Simulation summary

When trigonal SrMg2As2 (space group P-3m1) is calculated with r2SCAN+rVV10, the D_calc is 3.83 g/cm3, the decomposition energy ΔE_d (compound minus competing phases) is -130 meV/atom and the E_coh per atom is 3.50 eV per atom.